Calculations on alpha-Al2O3 (R-3c, rhombohedral) with rigid-ion Morse (force field) yield a lowest Γ-point phonon frequency excluding acoustic modes (imaginary reported as negative) of 257.0 cm-1. With vdW-DF-C09, we obtain for hydrophilite (CaCl2) a lowest Γ-point phonon frequency excluding acoustic modes (imaginary reported as negative) of 57.86 cm-1. With DFT-PBE, we obtain for anatase TiO2 (I41/amd) (+2.4% biaxial strain in the (001) plane, other dimensions held) a lowest Γ-point phonon frequency excluding acoustic modes (imaginary reported as negative) of -57.55 cm-1, a mean clamped-ion dielectric constant of 6.819, an orientationally averaged refractive index in the long-wavelength limit of 2.611 and an optical anisotropy Δn (n_e − n_o) of -0.069. When unstrained TiO2 (anatase, I41/amd) is measured, the electronic permittivity is 6.25 (at 600 nm), the refractive index is 2.55 (visible) and the size of the birefringence is 0.0732 (at 589 nm, 298 K). Calculations on Cd7S3Se2Te2 (Imm2, orthorhombic) with SevenNet-l3i5 (machine-learned potential) yield a lowest Γ-point phonon frequency excluding acoustic modes (imaginary reported as negative) of 24.09 cm-1. With PET-MAD-S 1.6 (machine-learned potential), we obtain for orthorhombic RuB2 a lowest Γ-point phonon frequency excluding acoustic modes (imaginary reported as negative) of 133.5 cm-1. With DFT-PBEsol, we obtain for InGaO3 (R3c, rhombohedral) (uniaxial strain ε = +1.6% along [11-20]) a lowest Γ-point phonon frequency excluding acoustic modes (imaginary reported as negative) of 131.6 cm-1. With DFT-PBE, we obtain for cubic diamond (C) ((001)-plane biaxial strain: +3.6%, cell clamped out of plane) a lowest Γ-point phonon frequency excluding acoustic modes (imaginary reported as negative) of 1211 cm-1. Calculations on marcasite-type RuAs2 (Pnnm, orthorhombic) (under biaxial strain of +2.4% in the (001) plane) with DFT-PBE yield a lowest Γ-point phonon frequency excluding acoustic modes (imaginary reported as negative) of 119.0 cm-1. Calculations on In2B3Al3N8 (Pm, monoclinic) with PET-OMat-S (machine-learned potential) yield a lowest Γ-point phonon frequency excluding acoustic modes (imaginary reported as negative) of -361.9 cm-1. Calculations on InLiO (P4/mmm, tetragonal) (under biaxial strain of -1.6% in the (110) plane) with DFT (LDA) yield a lowest Γ-point phonon frequency excluding acoustic modes (imaginary reported as negative) of 20.24 cm-1. Calculations on Ti8Ge7C (F-43m) with DFT-PBEsol yield a lowest Γ-point phonon frequency excluding acoustic modes (imaginary reported as negative) of -90.55 cm-1. With DFT (LDA), we obtain for ZnGeN2 (P3m1) (+1.6% uniaxial strain along [11-20]) a lowest Γ-point phonon frequency excluding acoustic modes (imaginary reported as negative) of 118.5 cm-1. Calculations on MgCdSe2 (P3m1, trigonal) (using the MgCdS2 cell parameters) with DFT (LDA) yield a lowest Γ-point phonon frequency excluding acoustic modes (imaginary reported as negative) of -25.29 cm-1. Calculations on KBiTi2Se6 (P4/mmm, tetragonal) with MACE-MPA-0 (machine-learned potential) yield a lowest Γ-point phonon frequency excluding acoustic modes (imaginary reported as negative) of -66.99 cm-1. With PET-OMAD-S (machine-learned potential), we obtain for HfSiO4 (Cmmm) (-1% biaxial strain in the (001) plane) a lowest Γ-point phonon frequency excluding acoustic modes (imaginary reported as negative) of 127.9 cm-1. Calculations on MgHg2ZnSe4 (Pmm2) with MACE-MPA-0 (machine-learned potential) yield a lowest Γ-point phonon frequency excluding acoustic modes (imaginary reported as negative) of 13.42 cm-1.